Calculated properties

wurtzite AlN (P63mc) / TPSS / onset of strong absorption (10 per μm) 5.522 eV / reflectance at 589 nm 13.89 % / refractive index at 589 nm 2.188 / extinction coefficient at 589 nm 0.000 / refractive index at 193 nm 3.183 / extinction coefficient at 193 nm 0.785 [lab value: refractive index = 2.25 (wurtzite, at 400 nm)]
CaMg₂Al₂N₄ (Cm, monoclinic) / MS2 / onset of strong absorption (10 per μm) 3.818 eV / reflectance at 589 nm 16.11 % / refractive index at 589 nm 2.341 / extinction coefficient at 589 nm 0.000 / refractive index at 193 nm 2.027 / extinction coefficient at 193 nm 1.185
ordered ZnSe₀.₁₂₅Te₀.₈₇₅ (Pmm2, orthorhombic) / TASK / onset of strong absorption (10 per μm) 3.507 eV / reflectance at 589 nm 20.77 % / refractive index at 589 nm 2.675 / refractive index at 193 nm 2.094
tetragonal PbTiO₃ (P4mm, tetragonal) / r²SCAN (remark: doubtful: it relaxed to a cell whose proportions differ from the given one's by over 8%) / onset of strong absorption (10 per μm) 3.561 eV / reflectance at 589 nm 20.45 % / refractive index at 589 nm 2.651 / extinction coefficient at 589 nm 0.000 / refractive index at 193 nm 2.527 / extinction coefficient at 193 nm 1.631 [lab value: refractive index = 2.75 (tetragonal, at 589 nm)]
Cu2HfSe3 (P21/m) / HSE / onset of strong absorption (10 per μm) 2.376 eV / reflectance at 589 nm 31.89 % / refractive index at 589 nm 3.559 / extinction coefficient at 589 nm 0.339 / refractive index at 193 nm 2.146 / extinction coefficient at 193 nm 1.447
Sr2InGa3S8 (P222) / HSE / onset of strong absorption (10 per μm) 4.523 eV / reflectance at 589 nm 15.19 % / refractive index at 589 nm 2.277 / extinction coefficient at 589 nm 0.000 / refractive index at 193 nm 2.771 / extinction coefficient at 193 nm 1.299
CsKS (Pnma, orthorhombic) / GGA-PBEsol / onset of strong absorption (10 per μm) 3.475 eV / reflectance at 589 nm 14.47 % / refractive index at 589 nm 2.228 / extinction coefficient at 589 nm 0.000 / refractive index at 193 nm 1.357 / extinction coefficient at 193 nm 1.170
RhAsP (P2₁/c, monoclinic) / GGA-PBEsol / onset of strong absorption (10 per μm) 1.113 eV / reflectance at 589 nm 49.55 % / refractive index at 589 nm 5.149 / extinction coefficient at 589 nm 1.735 / refractive index at 193 nm 1.515 / extinction coefficient at 193 nm 2.394
PbTa₂V₂O₁₁ (R-3m, rhombohedral) / DD-RSH-CAM / onset of strong absorption (10 per μm) 5.777 eV / reflectance at 589 nm 11.49 % / refractive index at 589 nm 2.026 / extinction coefficient at 589 nm 0.000 / refractive index at 193 nm 2.862 / extinction coefficient at 193 nm 0.862
BaMoO₄ (C2/c, monoclinic) / r²SCAN / onset of strong absorption (10 per μm) 4.665 eV / reflectance at 589 nm 12.41 % / refractive index at 589 nm 2.088 / extinction coefficient at 589 nm 0.000 / refractive index at 193 nm 2.109 / extinction coefficient at 193 nm 0.366
CaPbMoO5 (Imm2) / r²SCAN / onset of strong absorption (10 per μm) 3.006 eV / reflectance at 589 nm 15.21 % / refractive index at 589 nm 2.279 / extinction coefficient at 589 nm 0.000 / refractive index at 193 nm 2.018 / extinction coefficient at 193 nm 0.928
L-Mg₂NF / HSE / onset of strong absorption (10 per μm) 4.903 eV / reflectance at 589 nm 8.148 % / refractive index at 589 nm 1.799 / extinction coefficient at 589 nm 0.000 / refractive index at 193 nm 2.094 / extinction coefficient at 193 nm 0.301
ordered Zn₀.₂Cd₀.₈Se₀.₄S₀.₆ (C2, monoclinic) / mBJ / onset of strong absorption (10 per μm) 3.777 eV / reflectance at 589 nm 16.05 % / refractive index at 589 nm 2.337 / extinction coefficient at 589 nm 0.000 / refractive index at 193 nm 2.599 / extinction coefficient at 193 nm 1.583
SrSnO₃ (Imma, orthorhombic), Ba atom occupying a Sr lattice site (BaSr), 12.5% Ba / SG4 / onset of strong absorption (10 per μm) 3.262 eV / reflectance at 589 nm 15.65 % / refractive index at 589 nm 2.309 / extinction coefficient at 589 nm 0.032 / refractive index at 193 nm 2.469 / extinction coefficient at 193 nm 0.779
ordered Mg₀.₁₂₅Zn₀.₈₇₅O (I-4m2, tetragonal), Cu atom occupying a Zn lattice site (CuZn) (site 2 of 2), 1 in 14 / r²SCAN / onset of strong absorption (10 per μm) 2.838 eV / reflectance at 589 nm 12.65 % / refractive index at 589 nm 2.028 / extinction coefficient at 589 nm 0.344 / refractive index at 193 nm 1.972 / extinction coefficient at 193 nm 0.431
MgSbSe₃ (R-3, rhombohedral) / CAM-B3LYP / onset of strong absorption (10 per μm) 4.751 eV / reflectance at 589 nm 17.50 % / refractive index at 589 nm 2.438 / extinction coefficient at 589 nm 0.000 / refractive index at 193 nm 2.675 / extinction coefficient at 193 nm 0.770
Heusler TiFe₂Sn (Fm-3m, cubic) / HSE / onset of strong absorption (10 per μm) 2.324 eV / reflectance at 589 nm 44.75 % / refractive index at 193 nm 1.582
Mg4ZnSTe4 (P1) / SCAN0 / onset of strong absorption (10 per μm) 4.667 eV / reflectance at 589 nm 15.06 % / refractive index at 589 nm 2.268 / extinction coefficient at 589 nm 0.000 / refractive index at 193 nm 2.950 / extinction coefficient at 193 nm 2.207
Tl₂CdTiO₄ (I-4, tetragonal) / mBJ / onset of strong absorption (10 per μm) 3.466 eV / reflectance at 589 nm 14.16 % / refractive index at 589 nm 2.207 / extinction coefficient at 589 nm 0.000 / refractive index at 193 nm 2.068 / extinction coefficient at 193 nm 1.265
ScBiGa₄Al₂N₈ (Pm, monoclinic) / BEEF-vdW / onset of strong absorption (10 per μm) 1.925 eV / reflectance at 589 nm 24.51 % / refractive index at 589 nm 2.790 / extinction coefficient at 589 nm 0.647 / refractive index at 193 nm 2.067 / extinction coefficient at 193 nm 1.917
Ag2AuVTe4 (P-42m) / r²SCAN / onset of strong absorption (10 per μm) 1.315 eV / reflectance at 589 nm 33.40 % / refractive index at 589 nm 2.455 / extinction coefficient at 589 nm 1.676 / refractive index at 193 nm 1.946 / extinction coefficient at 193 nm 1.638
ordered Na₀.₅Li₀.₅TiIrSn (P-4m2, tetragonal) / WC / onset of strong absorption (10 per μm) 1.519 eV / reflectance at 589 nm 61.00 % / refractive index at 589 nm 4.711 / extinction coefficient at 589 nm 3.963 / refractive index at 193 nm 1.611 / extinction coefficient at 193 nm 2.241
ordered Hf₀.₅Zr₀.₅O₂ (Pmn2₁, orthorhombic) / GGA-PBEsol / onset of strong absorption (10 per μm) 4.809 eV / reflectance at 589 nm 19.04 % / refractive index at 589 nm 2.548 / extinction coefficient at 589 nm 0.000 / refractive index at 193 nm 3.325 / extinction coefficient at 193 nm 1.231
ordered Sn₀.₇₅Si₀.₂₅STe (P1, triclinic) / HSE06+D3(BJ) / onset of strong absorption (10 per μm) 2.366 eV / reflectance at 589 nm 27.18 % / refractive index at 589 nm 3.174 / extinction coefficient at 589 nm 0.110 / refractive index at 193 nm 2.106 / extinction coefficient at 193 nm 1.814
ZrNH (P4/nmm, tetragonal) / LAK / onset of strong absorption (10 per μm) 2.808 eV / reflectance at 589 nm 25.89 % / refractive index at 589 nm 3.072 / extinction coefficient at 589 nm 0.014 / refractive index at 193 nm 2.254 / extinction coefficient at 193 nm 1.844
rhombohedral BiAlO3 (R3c), As substituting for Al, 1 in 8 / GGA-PBEsol / onset of strong absorption (10 per μm) 3.436 eV / reflectance at 589 nm 22.27 % / refractive index at 589 nm 2.787 / extinction coefficient at 589 nm 0.009 / refractive index at 193 nm 2.077 / extinction coefficient at 193 nm 1.847
Cs₃TlK₄S₄ (Pm, monoclinic) / MN12-SX / onset of strong absorption (10 per μm) 2.985 eV / reflectance at 589 nm 14.53 % / refractive index at 589 nm 2.232 / extinction coefficient at 589 nm 0.000 / refractive index at 193 nm 1.587 / extinction coefficient at 193 nm 1.049
SnPb₅S₃Te₃ (Cm, monoclinic) / mBJ / onset of strong absorption (10 per μm) 1.796 eV / reflectance at 589 nm 49.81 % / refractive index at 589 nm 5.443 / extinction coefficient at 589 nm 1.367 / refractive index at 193 nm 0.963 / extinction coefficient at 193 nm 1.721
Ca6Si2NF (Fm-3m) / HSE / onset of strong absorption (10 per μm) 1.475 eV / reflectance at 589 nm 33.40 % / refractive index at 589 nm 3.426 / extinction coefficient at 589 nm 0.994 / refractive index at 193 nm 0.953 / extinction coefficient at 193 nm 1.688
BaSbO₃ (C2/m, monoclinic) / GGA-PBEsol / onset of strong absorption (10 per μm) 1.594 eV / reflectance at 589 nm 29.73 % / refractive index at 589 nm 1.759 / extinction coefficient at 589 nm 1.550 / refractive index at 193 nm 2.296 / extinction coefficient at 193 nm 1.043
AlGa7C6 (Pm) / HLE16 / onset of strong absorption (10 per μm) 2.617 eV / reflectance at 589 nm 31.17 % / refractive index at 589 nm 3.521 / extinction coefficient at 589 nm 0.156 / refractive index at 193 nm 2.540 / extinction coefficient at 193 nm 2.097
TlCuTiSe₃ (P2₁/m, monoclinic) / Hartree-Fock / onset of strong absorption (10 per μm) 6.595 eV / reflectance at 589 nm 16.30 % / refractive index at 589 nm 2.354 / extinction coefficient at 589 nm 0.000 / refractive index at 193 nm 3.205 / extinction coefficient at 193 nm 0.011